Simulation summary

InGaZnO₄ in a low-density amorphous state at 5.53 g/cm³, Ga atom (bonded to 4 O at 1.83 to 1.86 Å), defect-free, quenched sample 3 by r²SCAN with semicore states (remark: such values missed their lab check; a learned potential made the glass) → ⁷¹Ga C_Q 17.6 MHz